Hf0.5Zr0.5O2 (polar orthorhombic Pca2₁) doped with Ag on 6.25% of the cation sublattice and charge-balanced by vacancies on 4.69% of O sites, σ = 0, single SQS configuration, Hf15Zr15Ag2O61 | r²SCAN+rVV10 (remark: not checked against measurements) | unit-cell dimension a 5.230 Å | lattice parameter b 5.048 Å | cell parameter c 5.101 Å
rock-salt SrO with 1 Ba for Sr in 16 formula units, stress-free, space group Im-3m, pseudocubic axes a ≤ b ≤ c | LDA (remark: not checked against measurements) | length of lattice vector a 5.095 Å | b 5.095 Å | unit-cell edge length c 5.095 Å | volume per formula unit 33.06 Å3